First-principles data

r2SCAN predicts that Rh2LaAs2 (P4/nmm) has a ΔHf of -1.1 eV/atom.
PBE gives YCuPdO4 (C2/c) a mean atomic volume of 12 Å^3/atom.
PBE predicts that NaSiB (P4/nmm) has a net magnetization of 0.0 Bohr magnetons per atom.
r2SCAN predicts that Gd2BeO4 (P21/c) has a theoretical minimum direct band gap of 4.36 eV.
PBE predicts that AgSrSi (P-6m2) has a ΔHf of -0.3 eV/atom.
PBE predicts that Re2B3 (R-3m) has a ΔHf of -0.3 eV/atom.
PBE predicts that Rh6Sn5B2 (P-62m) has a ρ_calc of 9.47 g/cc, an energy above the convex hull of competing phases of -20 meV/atom, a cohesive energy of 5.27 eV/atom and a density of states at the Fermi energy of 0.28 per eV per atom.
a test of r2SCAN+U's magnetic order (no splitting calculated) gives FeOCl (Pmmn) a HSE06-calculated average altermagnetic (AM) splitting of opposite-spin bands of 0.000 eV.
r2SCAN+U gives UO (R-3m) a ρ_calc of 13.55 g/cc and a density of states at the Fermi energy of 0.34 per eV per atom. Experiment gives UO (NaCl type, Fm-3m) a density of 14.1 g/cm³ (X-ray).
r2SCAN+rVV10 gives chalcopyrite InCuS2 a G of 26 GPa and an E of 71 GPa.
r2SCAN gives WSr3O6 (Fm-3m) a ΔHf of -2.8 eV/atom.
r2SCAN+U gives Fe2MnLiO4 (P1) a theoretical minimum direct band gap of 0.82 eV.
r2SCAN gives VBe2N3 (Cc) a ρ_calc of 3.54 g/cc and a cohesive energy of 5.51 eV/atom.
PBE predicts that RbClO4 (Cmcm) has a ΔHf of -0.6 eV/atom. In the lab, RbClO4 (Pnma) shows a formation enthalpy of -103.87 kcal/mol (298 K).
vdW-DF3-opt2 gives DyLiS2 (P6_3/mmc) a ρ_calc of 4.68 g/cc and an energy above the convex hull of competing phases of 57 meV/atom.
HSE06 predicts that Mg3SiS4Br2 (Pnma) has a theoretical band-gap energy of 4.9 eV.